Calculations on hydrogen interstitial in melt-quenched amorphous InGaZnO4 (3 K/ps) (168-atom supercell, sample 6) with HSE06 (relaxed in HSE06) (remark: a learned potential made the glass; the activation energy is too high, to judge by measurements) yield a percolation barrier for migration, referenced to the deepest site, charge +1 of 1.62 eV.